Computed values

Task: estimate the HSE06 result for Cu on Sn's site in rutile SnO2 (P42/mnm) (charge 0, spin 3/2, about C2v symmetry, nucleus: Sn with 6 O at 2.05 to 2.09 Å, 3.15 Å from the atom with the most spin, mean of 2 alike) (remark: the ground state is unsure; the isotropic part lacks core polarization).
Answer: smallest-magnitude ¹¹⁹Sn A-tensor principal component 69.7 MHz, ¹¹⁹Sn hyperfine A-tensor eigenvalue with the second-largest absolute value 72.9 MHz and A(¹¹⁹Sn) principal value (largest in magnitude) 73.2 MHz